Mn on C's site in 3C-SiC (F-43m) (charge +1, 2 unpaired electrons, Mn relaxed off the site, like an interstitial beside a vacancy, no free-carrier scattering, 1e20 defects/cm³) was studied in r²SCAN + T-matrix and Boltzmann transport (remark: this method missed its lab check on dopants that give free carriers; the defect's scattering is probably a little low; leaves out scattering by the defect's spin or reorientation), where its mean defect-induced phonon scattering rate at 2 THz equals 0.48 ns⁻¹, its mean defect-induced phonon scattering rate at 3 THz equals 3.7 ns⁻¹, its mean defect-induced phonon scattering rate at 4 THz equals 35 ns⁻¹, its mean defect-induced phonon scattering rate at 6 THz equals 260 ns⁻¹, its mean defect-induced phonon scattering rate at 8 THz equals 190 ns⁻¹ and its mean defect-induced phonon scattering rate at 12 THz equals 140 ns⁻¹.

A substitutional zirconium impurity (Zr_C) in diamond (carbon) (neutral, 1e20 defects/cm³) was studied in HSE06 (partly with r²SCAN force constants) + T-matrix and Boltzmann transport (remark: the same calculation in r2SCAN missed its lab check; from a small supercell, whose images affect the defect strongly), where its mean defect-induced phonon scattering rate at 4 THz equals 5.6 ns⁻¹, its mean defect-induced phonon scattering rate at 6 THz equals 280 ns⁻¹, its mean defect-induced phonon scattering rate at 8 THz equals 510 ns⁻¹, its mean defect-induced phonon scattering rate at 12 THz equals 85 ns⁻¹, its mean defect-induced phonon scattering rate at 16 THz equals 150 ns⁻¹ and its mean defect-induced phonon scattering rate at 24 THz equals 150 ns⁻¹.

W on Al's site in wurtzite AlN (P63mc) (charge +3, no free-carrier scattering, 1e20 defects/cm³) was studied in PBEsol (partly with r²SCAN force constants) + T-matrix and Boltzmann transport (remark: the same calculation in r2SCAN missed its lab check on dopants that give free carriers; the defect's scattering is probably a little low), where its mean defect-induced phonon scattering rate at 2 THz equals 10 ns⁻¹, its mean defect-induced phonon scattering rate at 3 THz equals 240 ns⁻¹, its mean defect-induced phonon scattering rate at 4 THz equals 400 ns⁻¹, its mean defect-induced phonon scattering rate at 6 THz equals 120 ns⁻¹, its mean defect-induced phonon scattering rate at 8 THz equals 150 ns⁻¹ and its mean defect-induced phonon scattering rate at 12 THz equals 200 ns⁻¹.